Computed values

PBEsol ΔSCF on r²SCAN+rVV10 geometries run on hydroxylated α-cristobalite SiO2(101) (single silanols, 4.9 OH/nm²), surface O atom (bonded to Si, and to Ni of the adsorbate; 0.2 Å below the adsorbate-free surface's top heavy atom) beside the adsorbed product of the step O-H* + Ni(acac)2 → O-Ni(acac)* + Hacac, 0.61 nm⁻² coverage (remark: its lab check passed, but had no case like this; the product may have lower forms) finished: O 1s BE (vs. E_vac of the adsorbate-free surface, one-point calibration to experiment) = 535.93 eV, O 1s core-level shift with respect to the substrate line = -2.01 eV
r²SCAN ΔSCF on r²SCAN+rVV10 geometries run on NiSi(010) (clean surface, Pnma indexing, b = shortest axis), O atom (bonded to C and Si, and to Si of the surface) of intact adsorbed Si(OEt)4, 0.44 nm⁻² coverage (remark: its lab check passed, but had no case like this; the thin slab distorts; the surface is metastable, as it has a lower form) finished: O 1s core-level binding energy (CLBE, Fermi-level reference, aligned to one measured peak) = 534.02 eV
HSE06 ΔSCF on r²SCAN+rVV10 geometries run on hydroxylated monoclinic HfO2 (-111) facet with 2.3 terminal OH and 2.3 μ-OH groups per nm², surface O atom (bonded to 3 Hf, and to S of the adsorbate; 0.7 Å below the adsorbate-free surface's top heavy atom) beside intact adsorbed SOCl2, 0.76 nm⁻² coverage (remark: its lab check passed, but had no case like this; partly dissociated, with a bond stretched by over 18%; at best metastable, as a reacted form is lower) finished: O 1s BE (vs. E_vac of the adsorbate-free surface, one-point calibration to experiment) = 537.12 eV, O 1s core-level shift with respect to the substrate line = 1.93 eV
PBEsol ΔSCF on r²SCAN+rVV10 geometries run on β-Ga2O3 (010) surface without adsorbates, surface O atom (bonded to Ga, and to C of the adsorbate; 0.4 Å above the adsorbate-free surface's top heavy atom) beside intact adsorbed hexafluoroacetylacetone (enol), 0.73 nm⁻² coverage (remark: its lab check passed, but had no case like this; the surface is metastable, as it has a lower form; at best metastable, as a reacted form is lower; a bond of the surface opens) finished: O 1s BE (vs. E_vac of the adsorbate-free surface, one-point calibration to experiment) = 537.60 eV, O 1s core-level shift with respect to the substrate line = 1.18 eV
HSE06 ΔSCF on r²SCAN+rVV10 geometries run on bare (10-10) face of GaN, O atom (bonded to H and C; donating an H bond to N) of intact adsorbed HCOOH, 1.01 nm⁻² coverage (remark: its lab check passed, but had no case like this; at best metastable, as a reacted form is lower) finished: O 1s BE (vs. E_vac of the adsorbate-free surface, one-point calibration to experiment) = 536.82 eV
RPBE ΔSCF on r²SCAN+rVV10 geometries run on Ir(111), with a quarter layer of O in fcc hollows (2×2), O atom (in CO; bonded to C; one of 2 alike) of reacted Cr(CO)6 (split into C4CrO4 (on Ir), CO2 (with O from the slab, with no bond to the surface) and CO (on Ir)), coverage 0.98 per nm² (remark: its lab check passed, but had no case like this; other products may be lower) finished: O 1s core-level binding energy (CLBE, Fermi-level reference, aligned to one measured peak) = 531.85 eV
r²SCAN ΔSCF on r²SCAN+rVV10 geometries run on Si(100)-(2×1) slab with one OH at the same end of every dimer in a row and one H at the opposite end, surface O atom (bonded to Si, and to Al of the adsorbate; 0.1 Å below the adsorbate-free surface's top heavy atom) beside reacted Al(NMe2)3 (turned into C6H19AlN3 (with H from the slab, on O)), 0.85 nm⁻² coverage (remark: its lab check passed, but had no case like this; the surface is metastable, as it has a lower form; other products may be lower) finished: O 1s BE (vs. E_vac of the adsorbate-free surface, one-point calibration to experiment) = 534.96 eV
PBEsol ΔSCF on r²SCAN+rVV10 geometries run on amorphous InGaZnO4 bearing 6.9 OH groups per square nanometer, surface O atom (bonded to In, and to B of the adsorbate; 0.1 Å above the adsorbate-free surface's top heavy atom) beside the adsorbed product of the step O-BCl2* + H2O → O-BCl(OH)* + HCl (earlier: BCl3 binds at O-H and loses Cl as HCl), 0.86 nm⁻² coverage (remark: its lab check passed, but had no case like this; one small patch, and a learned potential made the glass; the surface is metastable, as it has a lower form; the product may have lower forms) finished: O 1s BE (vs. E_vac of the adsorbate-free surface, one-point calibration to experiment) = 535.52 eV, O 1s core-level shift with respect to the substrate line = 0.88 eV
PBEsol ΔSCF on r²SCAN+rVV10 geometries run on pristine anatase TiO2(101), surface O atom (bonded to 2 Ti, and to Mo of the adsorbate; 0.1 Å above the adsorbate-free surface's top heavy atom) beside intact adsorbed MoOCl4, 0.86 nm⁻² coverage (remark: its lab check passed, but had no case like this; partly dissociated, with a bond stretched by over 18%; at best metastable, as a reacted form is lower) finished: O 1s BE (vs. E_vac of the adsorbate-free surface, one-point calibration to experiment) = 536.49 eV, O 1s core-level shift with respect to the substrate line = 0.82 eV
HSE06 ΔSCF on r²SCAN+rVV10 geometries run on bare (111) face of Cu2O, surface O atom (bonded to Cu, and to C and Zn of the adsorbate; 1.1 Å above the adsorbate-free surface's top heavy atom) beside reacted ZnEt2 (split into C2H5Zn (on Cu and O) and C2H5O (with O from the slab, with no bond to the surface)), 0.81 nm⁻² coverage (remark: its lab check passed, but had no case like this; another termination may be more stable; the surface is metastable, as it has a lower form; includes a rearrangement of the slab; other products may be lower) finished: O 1s BE (vs. E_vac of the adsorbate-free surface, one-point calibration to experiment) = 536.64 eV, O 1s core-level shift with respect to the substrate line = 0.97 eV
HSE06 ΔSCF on r²SCAN+rVV10 geometries run on pristine surface of amorphous Al2O3, surface O atom (bonded to 3 Al; 1.3 Å below the adsorbate-free surface's top heavy atom) beside intact adsorbed PH3, 0.90 nm⁻² coverage (remark: its lab check passed, but had no case like this; one small patch, and a learned potential made the glass) finished: O 1s BE (vs. E_vac of the adsorbate-free surface, one-point calibration to experiment) = 537.34 eV, O 1s core-level shift with respect to the substrate line = 0.51 eV
r²SCAN ΔSCF on r²SCAN+rVV10 geometries run on bare monoclinic ZrO2(-111), surface O atom (bonded to 2 Zr, and to C of the adsorbate; 0.1 Å above the adsorbate-free surface's top heavy atom) beside intact adsorbed W(CO)6, coverage 0.75 per nm² (remark: its lab check passed, but had no case like this) finished: O 1s BE (vs. E_vac of the adsorbate-free surface, one-point calibration to experiment) = 536.46 eV, O 1s core-level shift with respect to the substrate line = 1.31 eV, O 1s BE shift from the substrate line (initial-state part only) = 0.72 eV, ΔBE_final(O 1s) vs. substrate peak = 0.59 eV
r²SCAN ΔSCF on r²SCAN+rVV10 geometries run on clean hexagonal La2O3(0001), surface O atom (bonded to 4 La; 1.1 Å below the adsorbate-free surface's top heavy atom) beside reacted EtSH (split into C2H5S (on La) and H (on O)), 0.83 nm⁻² coverage (remark: its lab check passed, but had no case like this; other products may be lower; a little less sure, as it converged slowly) finished: O 1s BE (vs. E_vac of the adsorbate-free surface, one-point calibration to experiment) = 532.83 eV
LAK ΔSCF on r²SCAN geometries run on monoclinic HfO2(010) with tungsten(110) top and bottom electrodes, O atom (bonded to 4 Hf at 2.15 to 2.74 Å; 2.0 Å from the defect's centre; 3.9 Å into the monoclinic HfO2(010) from the electrode's outer plane) at an O vacancy (4.4 Å into the monoclinic HfO2(010) from the electrode's outer plane) in a stack (remark: atoms' shifts narrowly missed their lab check; one small model of the interface; a lower structure may be missing; the oxide's binding energies are probably too high) finished: O 1s XPS peak position in binding energy (EF = 0, calibrated to one measured peak) = 531.32 eV
HSE06 ΔSCF on r²SCAN+rVV10 geometries run on bare wurtzite ZnO(10-10), surface O atom (bonded to 2 Zn, and to Si of the adsorbate; level with the adsorbate-free surface's top heavy atom) beside reacted Si2H6 (split into H4Si2 (on O and Zn) and 2 × H (on Zn)), coverage 0.75 per nm² (remark: its lab check passed, but had no case like this; other products may be lower) finished: O 1s BE (vs. E_vac of the adsorbate-free surface, one-point calibration to experiment) = 536.53 eV, O 1s core-level shift with respect to the substrate line = 1.16 eV
HSE06 ΔSCF on r²SCAN+rVV10 geometries run on fluorinated bixbyite-type Y2O3(111) with 3.1 F atoms/nm² in bridge sites, surface O atom (bonded to H and 3 Y; 0.6 Å below the adsorbate-free surface's top heavy atom) beside reacted acetylacetone (enol) (split into C5H7O2 (on Y) and H (on O)), 0.52 nm⁻² coverage (remark: its lab check passed, but had no case like this; other products may be lower) finished: O 1s BE (vs. E_vac of the adsorbate-free surface, one-point calibration to experiment) = 536.42 eV, O 1s core-level shift with respect to the substrate line = 2.50 eV
RPBE ΔSCF on r²SCAN+rVV10 geometries run on bare (0001)-oriented titanium surface, O atom (in CH3O; bonded to C, and to 3 Ti of the surface) of reacted MeOH (split into CH3O (on Ti) and H (on Ti)), 0.84 nm⁻² coverage (remark: its lab check passed, but had no case like this; other products may be lower) finished: O 1s core-level binding energy (CLBE, Fermi-level reference, aligned to one measured peak) = 532.38 eV
r²SCAN ΔSCF on r²SCAN+rVV10 geometries run on Si0.5Ge0.5(100) with Si–OH and Ge–H on every dimer, alternating sides along the dimer row, surface O atom (bonded to Si, and to Si of the adsorbate; level with the adsorbate-free surface's top heavy atom) beside the adsorbed product of the step O-H* + SiH3(NiPr2) → O-SiH3* + HNiPr2, 0.82 nm⁻² coverage (remark: its lab check passed, but had no case like this; one random arrangement of the alloy; the product may have lower forms) finished: O 1s BE (vs. E_vac of the adsorbate-free surface, one-point calibration to experiment) = 536.10 eV
HSE06 ΔSCF on r²SCAN+rVV10 geometries run on hydroxyl-terminated bixbyite In2O3(111) with 3.4 bridging OH groups per square nanometer, surface O atom (bonded to H and In, and to Zn of the adsorbate; 0.8 Å above the adsorbate-free surface's top heavy atom) beside the adsorbed product of the step O-ZnEt* + H2O → O-Zn(OH)* + C2H6 (earlier: ZnEt2 binds at O-H and loses Et as C2H6), 0.56 nm⁻² coverage (remark: its lab check passed, but had no case like this; the product may have lower forms) finished: O 1s BE (vs. E_vac of the adsorbate-free surface, one-point calibration to experiment) = 536.19 eV, O 1s core-level shift with respect to the substrate line = 2.37 eV
PBEsol ΔSCF on r²SCAN+rVV10 geometries run on β-Si3N4(0001) with 6.0 Si-H and 6.0 NH per nm², O atom (in OH; bonded to H, and to Si of the surface; donating an H bond to N) of reacted O3 (split into OH (with H from the slab, on Si), O (on Si) and O (on N)), coverage 0.67 per nm² (remark: its lab check passed, but had no case like this; other products may be lower) finished: O 1s BE (vs. E_vac of the adsorbate-free surface, one-point calibration to experiment) = 536.50 eV